Ag1 C2 N2 Na1 in No. 15 was studied in DFT (r2SCAN), where its Ag 4d orbital occupancy per atom equals 9.7, its centre of gravity of the occupied Ag 4d states with respect to the top of the valence band equals -2.74 eV, its C 2p orbital occupancy per atom equals 2.5, its centre of gravity of the occupied C 2p states with respect to the top of the valence band equals -3.15 eV, its N 2p orbital occupancy per atom equals 3.7 and its centre of gravity of the occupied N 2p states with respect to the top of the valence band equals -2.98 eV. Br8 Li3 Pa1 in No. 166 was studied in r2SCAN+rVV10, where its conduction-band density-of-states effective mass equals 26 m_0, its conduction-band effective DOS at 300 K equals 3.3e+21 per cm³, its energy separation to the next conduction band equals 0.21 eV, its effective mass (holes) equals 3.3 m_0, its hole density-of-states effective mass equals 11 m_0 and its effective density of states in the valence band at 300 K equals 9.2e+20 per cm³. Within DFT (r2SCAN), Mg2 Ru1 Y2 in No. 139 is found to have an Y 4d partial density of states at the Fermi level per eV per Y atom of 0.48 and a Ru 4d partial density of states at the Fermi level per eV per Ru atom of 0.38. Mo2 V1 W3 in No. 65 was studied in DFT (r2SCAN), where its atomic volume equals 15.4 Å3/atom. The 119Sn Mössbauer spectrum of La10Sn3As3 in P-62m was studied in DFT (r2SCAN), where its Sn isomer shift δ (vs. CaSnO₃ or SnO₂) equals 1.89 mm/s, its tin quadrupole splitting Δ equals -0.51 mm/s, its zz component of the Sn electric-field-gradient tensor in its principal axis system equals 6.21 ×10²¹ V/m² and its asymmetry parameter η of the Sn EFG tensor equals 0.06. Within r2SCAN shifted to the HSE06 gap, BaEu2(PO4)2 in R-3m is found to have a RI at 589 nm (polarization ⊥ c) of 1.83 and a real part of the refractive index for E ∥ c at 589 nm of 1.80. As2 Ba1 Ca1 Li2 in No. 164 was studied in DFT (r2SCAN), where its atomic volume equals 23.6 Å3/atom. Within r2SCAN shifted to the HSE06 gap + spin-orbit coupling, Bi2 Cs2 In1 Rb1 in No. 72 is found to have a refractive index along the a axis at 589 nm of 2.87, a refractive index at 589 nm for light polarized along b of 2.88 and a real part of the refractive index for E ∥ c at 589 nm of 3.11.